C₁₁H₁₇Br₂InN₄OS in P-1
functional: r2SCAN+rVV10 shifted to the HSE06 gap
computed absorption threshold measured from the band-gap energy: 0.09 eV
E_onset (direct absorption, α = 10/μm): 2.77 eV
absorption coefficient at 589 nm from direct transitions: 0.00 per μm
η_max of an ideal 0.5 μm thick solar cell (direct transitions only): 6.8 %

Ag₃AuS₂ in R32
functional: r2SCAN shifted to the HSE06 gap
computed absorption threshold measured from the band-gap energy: 0.36 eV
E_onset (direct absorption, α = 10/μm): 2.86 eV
absorption coefficient at 589 nm from direct transitions: 0.00 per μm
η_max of an ideal 0.5 μm thick solar cell (direct transitions only): 10.9 %

Sr₄Bi₂O in I4/mmm
functional: r2SCAN shifted to the HSE06 gap+SOC
computed absorption threshold measured from the band-gap energy: 0.24 eV
E_onset (direct absorption, α = 10/μm): 1.83 eV
absorption coefficient at 589 nm from direct transitions: 14 per μm
η_max of an ideal 0.5 μm thick solar cell (direct transitions only): 23.9 %

HgZnSe2 in P-4m2
functional: r2SCAN+rVV10 shifted to the HSE06 gap
computed absorption threshold measured from the band-gap energy: 0.03 eV
E_onset (direct absorption, α = 10/μm): 2.45 eV
absorption coefficient at 589 nm from direct transitions: 7.8 per μm
η_max of an ideal 0.5 μm thick solar cell (direct transitions only): 28.4 %